Computed values

Crystal; Case; Method; Remark; Lower limit of log10 of the uptake rate on Mo(110) over that on SiO2 (150 °C); Lower limit of log10 of the uptake rate on Mo(110) over that on SiO2 (250 °C); Lower limit of log10 of the uptake rate on Mo(110) over that on SiO2 (350 °C); Upper limit of log10 of the uptake rate on Mo(110) over that on SiO2 (150 °C); Upper limit of log10 of the uptake rate on Mo(110) over that on SiO2 (250 °C); Upper limit of log10 of the uptake rate on Mo(110) over that on SiO2 (350 °C)
bare molybdenum(110) versus amorphous SiO2, OH coverage 4.1 nm⁻²; "initial uptake of Mo(C6H6)2 after the inhibitor aniline (100 Pa; a layer with a one-molecule gap in each cell wherever it stays), precursor partial pressure 10 Pa"; transition-state theory on r2SCAN+rVV10 (no better than guessing on published processes); "this method missed its lab check on sticking probabilities; first steps on ideal surfaces, not a film's selectivity; one patch of a glass that a learned potential made; the limits are for a further step that takes 1 s or no time; the slab has a lower form; this approach missed its lab check on selectivity; uptake on SiO2 may be too low"; 4.4; 4.4; 4.4; 7.3; 9.4; 10.7